Computed values

SevenNet-l3i5+D3(BJ) (machine-learned potential) gives monoclinic HfSeS (P2/m, #10) an energy of mixing from HfS2 and HfSe2 in the P-3m1 structure of 6.899 meV/atom.
LAK predicts that trigonal Hf2Se3S (P-3m1, #164) (remark: doubtful: it includes the strain energy of another functional's geometry) has an energy of mixing from HfS2 and HfSe2 in the P-3m1 structure of 2.661 meV/atom.